First-principles data

| Formula | Theory | Remark | Result |
|---|---|---|---|
| NiTl deposited on ZrO2 | r2SCAN | a learned potential made the glass; this method failed a lab check: effective work function on HfO₂ | effective work function 3.934 eV |
| SbW deposited on Al2O3 | r2SCAN | a learned potential made the glass; this method failed a lab check: effective work function on HfO₂ | effective work function 4.670 eV |
| Co3Rh deposited on ZrO2 | r2SCAN | a learned potential made the glass; this method failed a lab check: effective work function on HfO₂ | effective work function 4.475 eV |
| Re3Ag deposited on Al2O3 | r2SCAN | a learned potential made the glass; this method failed a lab check: effective work function on HfO₂ | effective work function 4.098 eV |
| Hf3Ni deposited on Al2O3 | r2SCAN | a learned potential made the glass; this method failed a lab check: effective work function on HfO₂ | effective work function 3.680 eV |
| crystalline Mo3Ta on amorphous HfSiO4 with 2 O/nm² between them | r2SCAN | a learned potential made the glass; this method failed its lab check | effective work function 4.253 eV |
| InTa deposited on Al2O3 | r2SCAN | a learned potential made the glass; this method failed a lab check: effective work function on HfO₂ | effective work function 4.171 eV |
| V3Zr deposited on SiO2 | r2SCAN | a learned potential made the glass | effective work function 3.740 eV; work function of the parted electrode 3.414 eV; unrelaxed work of separation 2.540 J/m² |